According to HSE, HfTiNi2Si2 in R3m (-0.5% biaxial strain in the (0001) plane) has an out-of-plane strain ε_⊥ for the (0001) orientation of 0.323 %.
At the r²SCAN level, RuCo2Ni2Si10 in R3m (-1.2% biaxial strain in the (0001) plane) shows an out-of-plane strain ε_⊥ for the (0001) orientation of 0.816 %.
At the r2SCAN+D3(BJ) level, Hf3S4SeTe in P3m1 (+0.8% biaxial strain in the (0001) plane) shows an out-of-plane strain ε_⊥ for the (0001) orientation of -0.403 %.
According to r²SCAN, rhombohedral As4Te3 in R-3m, No. 166 (under biaxial strain of -1.6% in the (0001) plane) has an out-of-plane strain ε_⊥ for the (0001) orientation of 3.722 %.
According to r²SCAN, Hg4Se3Te in R3m (+1% biaxial strain in the (0001) plane) has an out-of-plane strain ε_⊥ for the (0001) orientation of -0.854 %.
According to r²SCAN, rhombohedral MgTi2TaO6 in R3, No. 146 (under biaxial strain of +0.8% in the (0001) plane) has an out-of-plane strain ε_⊥ for the (0001) orientation of -0.872 %.
According to HSE, In4Al2P5As in P3m1 (+0.8% biaxial strain in the (0001) plane) has an out-of-plane strain ε_⊥ for the (0001) orientation of -0.440 %.
According to r²SCAN, rhombohedral Ga3In4As4Sb3 in R3m, No. 160 (under biaxial strain of -2% in the (0001) plane) has an out-of-plane strain ε_⊥ for the (0001) orientation of 1.022 %.